Computed values

| crystal | symmetry | theory | result |
|---|---|---|---|
| VCrMnSi | F-43m | r2SCAN | site moments (V) -1.05 μB; site moments (Cr) 1.61 μB; site moments (Mn) 1.48 μB; site moments (Si) -0.04 μB |
| YPa$_{2}$S$_{3}$ | I4/mmm | r2SCAN | site moments (Pa) 0.18 μB |
| bonattite (CuSO$_{4}$·3H$_{2}$O) | - | r2SCAN | site moments (Cu) 0.74 μB |
| CeCu2Al5 | Immm | r2SCAN | site moments (Ce) 0.96 μB |
| Fe$_{2}$Co | I4/mmm | r2SCAN | site moments (Fe) 2.94 μB; site moments (Co) 1.95 μB |
| RbPuS$_{4}$ | P4/nbm | r2SCAN | site moments (Pu) 4.75 μB |
| MgTiNiRh | F-43m | r2SCAN | site moments (Ti) 0.05 μB; site moments (Ni) 0.29 μB; site moments (Rh) 0.08 μB |
| Ti$_{12}$CoIn$_{3}$ | P4/mmm | r2SCAN | site moments (Co) -1.49 μB |